Calculated properties

Q: What does r2SCAN+rVV10 give for KPb2NpCl8 (P2/m, no. 10)?
A: The average volume per atom is 31 Å³/atom.

Task: estimate the r2SCAN+rVV10 result for BaMgAgBi2 (I-4m2).
Answer: average volume per atom 30 Å³/atom

Q: What does r2SCAN+U give for Cu2Mn3Sn(PO4)6 (P1, no. 1)?
A: The average volume per atom is 12 Å³/atom.

Task: estimate the r2SCAN result for Ti2TaAlC2 (P63/mmc, no. 194).
Answer: average volume per atom 13 Å³/atom